When an O atom (bonded to 3 In; 3.65 Å from the defect) at an O vacancy (charge +2; the missing O was bonded to 3 In; nearest metals In at 2.4 Å, In at 2.6 Å, In at 2.9 Å, Zn at 3.1 Å and In at 4.0 Å) in amorphous InGaZnO4 of low density (4.75 g/cm³) is calculated with LAK on r²SCAN geometries (remark: such values missed their lab check; a learned potential made the glass; the sign means little, as η is near 1), the ¹⁷O NMR quadrupolar coupling parameter C_Q is -3.90 MHz.